With r2SCAN, with the LDA for the positron, unrelaxed, we obtain for calcite-type vanadium borate (space group R-3c, rhombohedral) (vacancy: V) a positron annihilation lifetime in vanadium monovacancies of 183 ps.